First-principles data

crystal & space group & case & theory & remark & formation energy relative to that of another arrangement of the same pair [eV] & defect formation energy relative to the lowest-energy C site at the Ti-rich limit where a native defect becomes spontaneous [eV] & defect formation energy relative to the lowest-energy C site at the Si-rich limit where a native defect becomes spontaneous [eV] & defect formation energy relative to the lowest-energy C site, with chemical potentials halfway between their extremes [eV] \\
\hline
TiSi & #62 & carbon–vacancy defect pair (C$_\text{i}$–V$_\text{Ti}$), in a hole beside the vacant site & RPBE & not checked against measurements & -0.24 & 4.71 & 0.00 & 1.51 \\